A F_C center (next to 2 Hf and 4 Ti) in ordered Hf0.5Ti0.5C (#123) (1 in 16) was studied in DFT (PBEsol), where its substitution energy equals -3.65 eV.
A Sb_Zn center in gamma-zinc dichloride (1 in 8) was studied in PBE+D3(BJ), where its substitution energy equals 2.76 eV.
Within DFT (PBEsol), O substituting for N (next to 1 Ge and 3 Zn) in ZnGeN2 (P3m1) (1 in 18) (remark: doubtful: it includes the strain energy of another functional's geometry) is found to have a substitution energy of -2.47 eV.
A Ti_Hf center in cubic Laves phase HfZn2 (1 in 8) was studied in PW91 (remark: doubtful: it includes the strain energy of another functional's geometry), where its substitution energy equals 0.13 eV.